Calculated properties

compound	symmetry	functional	density of states at the Fermi level [per eV per atom]
Sc6Ru5Sn	Immm	r2SCAN meta-GGA	0.31